Computed values

SiHN(CH3)2 adsorbed on Sc/Si-terminated ScSi(010) (axes c < a < b) | rev-vdW-DF2 (remark: the program warned about an electronic state) | minimum adsorbate–surface N–Sc distance: 2.34 Å | shortest bond from adsorbate Si to surface Si: 2.35 Å | minimum adsorbate–surface Si–Sc distance: 2.91 Å | minimum adsorbate–surface H–Sc distance: 2.03 Å | longest intra-adsorbate C-N bond length: 1.48 Å | length of the N–Si bond in the adsorbed state: 1.92 Å